Calculated properties

- orthorhombic MnSe in Cmc21, orthorhombic: MACE-MPA-0+D3(BJ) (machine-learned potential) (remark: doubtful) bulk modulus K 42 GPa
- MnPbSTe in R3m: DFT-PBEsol (remark: not the ground state) magnetic moment per atom 1.2 μB per atom
- SnGe4C in P3m1: DFT-PBE wavenumber of the lowest-lying optical phonon at the Brillouin zone centre (negative if imaginary) 43.46 1/cm
- hexagonal diamond Sn in P63/mmc, hexagonal: DFT-PBE N(E) within ~0.2 eV of EF 0.045 states/eV per atom, shear modulus (VRH average) 21.38 GPa, E_Hill 53.15 GPa, elastic stiffness coefficient c11 65.57 GPa, elastic stiffness coefficient c12 21.47 GPa, elastic stiffness coefficient c13 15.25 GPa; vs lab value: Sn (I41/amd): Young's modulus 53.94 GPa (polycrystal, 298 K); Sn (β, I41/amd): shear modulus 18 GPa